According to r2SCAN, BiInPd2 (Pbcm) has a Pd 4d partial density of states at the Fermi level per eV per Pd atom of 0.21, an In 5s partial density of states at the Fermi level per eV per In atom of 0.083, an In 5p partial density of states at the Fermi level per eV per In atom of 0.38, a Bi 6s partial density of states at the Fermi level per eV per Bi atom of 0.052 and a Bi 6p partial density of states at the Fermi level per eV per Bi atom of 0.51. According to r2SCAN, Au5BaGa2 (Pnma) has a Ba 5d partial density of states at the Fermi level per eV per Ba atom of 0.37, an Au 5d partial density of states at the Fermi level per eV per Au atom of 0.074, a Ga 4s partial density of states at the Fermi level per eV per Ga atom of 0.071 and a Ga 4p partial density of states at the Fermi level per eV per Ga atom of 0.49. At the r2SCAN level, C2GeNb4S (P-6m2) shows a Nb 4d partial density of states at the Fermi level per eV per Nb atom of 0.69, a Ge 4s partial density of states at the Fermi level per eV per Ge atom of 0.024, a Ge 4p partial density of states at the Fermi level per eV per Ge atom of 0.29, a C 2p partial density of states at the Fermi level per eV per C atom of 0.091 and a S 3p partial density of states at the Fermi level per eV per S atom of 0.13. At the r2SCAN level, Ba3GaPd3 (C2/m) shows a Ba 5d partial density of states at the Fermi level per eV per Ba atom of 0.44, a Pd 4d partial density of states at the Fermi level per eV per Pd atom of 0.10, a Ga 4s partial density of states at the Fermi level per eV per Ga atom of 0.066 and a Ga 4p partial density of states at the Fermi level per eV per Ga atom of 0.59.